Simulation summary

crystal	space group	method	remark	configurational energy (I-42d ordering taken as zero) [meV per atom]
Hf2Pt2GaBi	Pmn21	HSE06	doubtful: it includes the strain energy of another functional's geometry	7.416